Within HSE06, S substituting for O in ilmenite-type LiNbO3 (R-3) (1 in 24) (remark: doubtful: the cell isn't fully relaxed) is found to have a substitution energy of 3.47 eV.
Te substituting for Se in Zr5Pb3Se (P63/mcm) (1 in 4) was studied in PET-OMat-S (machine-learned potential), where its substitution energy equals 1.60 eV.